With r2SCAN+rVV10, we obtain for K2PbCdCl6 [P4mm, #99] a hole effective mass in the ab plane of 0.80 m_0 and a hole effective mass along c of 0.33 m_0.

With r2SCAN+rVV10, we obtain for AuSn6Se3S2 [C2/m, #12] a volume-specific absorption cross-section σ_abs/V of a small sphere in H₂O (400–700 nm) of 13 μm²/μm³ and a volume-specific absorption cross-section σ_abs/V of a small sphere in H₂O (700–1350 nm) of 4.9 μm²/μm³.

With r²SCAN, we obtain for VIrAl2 [Fm-3m, #225] a net spin moment of 0.70 Bohr magnetons per atom.

With r²SCAN, we obtain for Co3NiP2 [Pmc21] a formation energy of -0.45 eV/atom.

Calculations on KYGeSe4 [P21] with HSE yield a calculated electronic band gap of 2.59 eV.

Calculations on CaTm2S4 [Pnma, #62] with r2SCAN shifted to the HSE06 gap (remark: 4f levels left out) yield a calculated E_onset − Eg of 0.83 eV, an E_onset (direct absorption, α = 10/μm) of 3.96 eV, a direct-transition absorption coefficient α(589 nm) of 0.00 per μm and an ideal solar cell efficiency for a 0.5 μm thick absorber with direct absorption only of 2.9 %.

Calculations on EuZn11 [I4_1/amd, #141] with r²SCAN yield a Eu 5d electron count per atom (filled states) of 2.9, an occupied Eu 5d band center relative to the Fermi level of -2.79 eV, a Eu 4f electron count per atom (filled states) of 6.8, an occupied Eu 4f band center relative to the Fermi level of -0.38 eV, a Zn 3d electron count per atom (filled states) of 10 and an occupied Zn 3d band center relative to the Fermi level of -7.86 eV.

Calculations on Ti3Mn2Ru [P4/mmm, #123] with r²SCAN yield a N(EF) of 0.62 per eV per atom.

Calculations on Ta2PtTe6 [C2/m, #12] with r2SCAN+rVV10 (remark: metallic, and in good metals electrons carry most of the heat) yield a K/G of 2.57, a vl of 2.55 km s⁻¹, a transverse elastic wave velocity vt of 1.29 km s⁻¹, a Debye velocity of 1.44 km s⁻¹, a θD of 143 K and a κ_min of 0.31 W/m·K.

With r²SCAN, we obtain for Ba2W2N5 [C2/m] a bare plasma frequency ωpl of 1.65 eV, a root-mean-square Fermi velocity of 3.93 ×10⁵ m/s, a figure of merit ρ0λ of 71.5 ×10⁻¹⁶ Ω m², a minimum plasma energy ħω_p of 0.20 eV, a maximum Drude plasma frequency of 2.77 eV and a ρ0λ along the best axis of 25.5 ×10⁻¹⁶ Ω m².

Calculations on Bi2FeTiO6 [Pm, #6] with r2SCAN+U yield an avg. spin mag. moment per Fe (own + induced) of 4 μ_B.

Calculations on MnAu3Zn4 [I4/mmm] with r²SCAN yield a magnitude of the Mn spin magnetic moment with spin-orbit coupling of 4.02 μ_B and a total spin moment (SOC included) of 4.14 μB per formula unit.

Calculations on CuPdCl4 [C2/m, #12] with r2SCAN+U+rVV10 yield a Cu 3d electron count per atom (filled states) of 9.3, a DOS-weighted average of E − E_VBM over occupied Cu 3d states of -4.13 eV, a Pd 4d electron count per atom (filled states) of 8.8, a DOS-weighted average of E − E_VBM over occupied Pd 4d states of -1.63 eV, a Cl 3p electron count per atom (filled states) of 5.4 and a DOS-weighted average of E − E_VBM over occupied Cl 3p states of -3.03 eV.

With r2SCAN+rVV10, we obtain for La2Y3ScTe6 [C2/m, #12] a 5d-projected local density of states at the Fermi level per eV per lanthanum atom of 0.89, a 4f-projected local density of states at the Fermi level per eV per lanthanum atom of 0.24, a 4d-projected local density of states at the Fermi level per eV per yttrium atom of 0.89, a 3d-projected local density of states at the Fermi level per eV per scandium atom of 1.75, a 5s-projected local density of states at the Fermi level per eV per tellurium atom of 0.008 and a 5p-projected local density of states at the Fermi level per eV per tellurium atom of 0.077.

With r²SCAN, we obtain for AgRhF4 [P2_1/c, #14] a formation energy of -1.61 eV/atom.

Calculations on CaLa2CrO6 [P-1, #2] with r2SCAN+U yield a formation energy of -3.20 eV/atom.

With r²SCAN, we obtain for Ru5CuGa6 [Immm, #71] a modulus of rigidity of 93.5 GPa, an E of 244 GPa, a Poisson's ratio of 0.30, a crystallographic density Dx of 10.2 g cm⁻³, a bulk modulus of 207 GPa and a universal anisotropic index of 0.08.

Calculations on Sr3Al2TaO9 [P-3m1, #164] with r²SCAN yield a N(EF) with SOC of 0.22 per eV per atom.

With r²SCAN, we obtain for Hf2AgAu [Pmma, #51] a nearest-neighbour Hf–Au distance of 2.84 Å and a NN Ag–Ag separation of 2.86 Å.

Calculations on HfNbMo [I4mm, #107] with r²SCAN yield a bare intraband plasma frequency ħω_p of 5.35 eV, a minimum unscreened plasma energy over polarizations of 3.87 eV, a lowest plasmon excitation energy of 13.31 eV, a percentage of solar radiation absorbed by an opaque slab of 38 %, a light transmittance τv of a 10 nm layer of 16 % and a spectral width of the hyperbolic regime of 0.00 eV.

With r2SCAN+rVV10, we obtain for GdCl3·6H2O [P2/c, #13] a nearest-neighbour O–H distance of 0.97 Å, a nearest-neighbour H–Cl distance of 2.12 Å and a nearest-neighbour Gd–O distance of 2.37 Å.

With r²SCAN, we obtain for Ca4Zr3TaN8 [R-3m, #166] a N(EF) of 0.13 per eV per atom.

With r²SCAN, we obtain for Mg2Pd2Zn3 [C2/m, #12] a 4d-projected local density of states at the Fermi level per eV per palladium atom of 0.14 and a 3d-projected local density of states at the Fermi level per eV per zinc atom of 0.008.

Calculations on Rb4IBr3 [Cmmm] with r2SCAN+rVV10 yield a density of states effective mass for electrons of 0.37 m_0, a CB effective density of states at 300 K of 5.7e+18 cm⁻³, an energy of the next conduction band above the lowest one of 0.92 eV, a hole effective mass mh* of 3.1 m_0, a mdh* of 4.7 m_0 and an effective density of states in the valence band at 300 K of 2.5e+20 cm⁻³.

With r²SCAN, we obtain for CaYPdZn [Amm2, #38] a volume per atom of 23.7 Å³/atom.

With r²SCAN, we obtain for CuCrSnS4 [Imma, #74] a Cu 3d electron count per atom (filled states) of 9.7, a DOS-weighted average of E − E_VBM over occupied Cu 3d states of -1.65 eV, a Cr 3d electron count per atom (filled states) of 4.7, a DOS-weighted average of E − E_VBM over occupied Cr 3d states of -2.43 eV, a Sn 5s electron count per atom (filled states) of 1.2 and a DOS-weighted average of E − E_VBM over occupied Sn 5s states of -8.33 eV.

Calculations on YNi5Sb3 [Cmcm, #63] with r²SCAN yield an average volume of yttrium atoms by Bader partitioning of 15.5 Å³, an average volume of nickel atoms by Bader partitioning of 13.1 Å³ and an average volume of antimony atoms by Bader partitioning of 23.0 Å³.

With r²SCAN, we obtain for Ca4Au9Al13 [P-6m2, #187] a N(EF) with SOC of 0.35 per eV per atom.

Calculations on Rb2LiLa(BO3)2 [P2_1/c, #14] with r²SCAN yield a modulus of rigidity of 25.3 GPa, an E of 66.2 GPa, a Poisson's ratio of 0.31, a crystallographic density Dx of 4.00 g cm⁻³, a bulk modulus of 56.9 GPa and a universal anisotropic index of 0.28.

With r²SCAN, we obtain for Sm2CdGe2 [P4/mbm] an electric field gradient Vzz at Cd of -3.69 ×10²¹ V/m², an asymmetry parameter η of the Cd EFG tensor of 0.00, an electric field gradient Vzz at Ge of -11.3 ×10²¹ V/m², an asymmetry parameter η of the Ge EFG tensor of 0.34, a magnitude of the Ge quadrupole coupling constant of 53.6 MHz and a highest-frequency Ge NQR line of 8.86 MHz.

Calculations on SrLa3MgAlO8 [Amm2] with r2SCAN + SOC yield a valence-band spin-splitting energy of 19 meV and a conduction-band spin splitting Δc of 0.00 meV.

Calculations on HfFeIn5 [P4/mmm, #123] with r²SCAN yield a calculated fundamental gap including spin–orbit effects of 0.00 eV.